{"compound": "Au1 Sn1 Zr6", "space_group": "Pm-3", "system": "Sn-site Bi, on 1 of 4 sublattice sites", "method": "HSE12", "density of states within about 0.4 eV of the Fermi energy [states/eV per atom]": 0.522}
{"compound": "ZrTaW14", "space_group": "Cmmm", "system": "neutral W vacancy (site 2 of 6), 32-atom cell", "method": "GGA-PBEsol", "density of states within about 0.4 eV of the Fermi energy [states/eV per atom]": 0.539}
{"compound": "Ba1 Cu1 Sn1", "space_group": "P63/mmc", "system": "neutral Ba vacancy defect, simulation box of 24 atoms", "method": "r2SCAN+SOC", "density of states within about 0.4 eV of the Fermi energy [states/eV per atom]": 0.762}
{"compound": "Ir5 Ta3", "space_group": "Cmmm", "system": "neutral Ir vacancy defect (site 3 of 3), simulation box of 32 atoms", "method": "r²SCAN", "density of states within about 0.4 eV of the Fermi energy [states/eV per atom]": 0.620}
{"compound": "Hg1 Ir1 La2 Rh2", "space_group": "C2/m", "method": "r²SCAN", "density of states within about 0.4 eV of the Fermi energy [states/eV per atom]": 0.634, "ΔE_mix vs. R-3m La2Rh3Hg and R-3m La2Ir3Hg [meV per atom]": -1.783}
{"compound": "K2AuBr4", "space_group": "P4/mmm", "method": "r2SCAN+SOC", "density of states within about 0.4 eV of the Fermi energy [states/eV per atom]": 0.313}
{"compound": "Co1 In8", "space_group": "P31m", "system": "In-site Pb (next to 9 In), on 1 of 24 sublattice sites", "method": "HSE06", "density of states within about 0.4 eV of the Fermi energy [states/eV per atom]": 0.353}
{"compound": "La1 Mg1 Ni2 Si2", "space_group": "P-3m1", "method": "HISS", "density of states within about 0.4 eV of the Fermi energy [states/eV per atom]": 0.442}